First-principles data

## cubic perovskite AlLaO<sub>3</sub>, +1% equibiaxial strain in (001)
LAK results
remark: doubtful
directional harmonic mean hole mass ⟨1/m<sub>h</sub>*⟩⁻¹: 0.943 m_e

## Cd3ZnS4 (space group Cm), +2.4% uniaxial strain along [100]
GGA-PBEsol results
electron band mass: 0.13 m_e

## GaAl5As6 (space group Pmm2), +1.5% biaxial strain in the (001) plane
GFN1-xTB (tight binding) results
cell volume per atom: 22.3 Å3/atom

## ordered AlAs<sub>0.5</sub>Sb<sub>0.5</sub> (space group #160)
PBE+D3(BJ) results
directional harmonic mean hole mass ⟨1/m<sub>h</sub>*⟩⁻¹: 0.202 m_e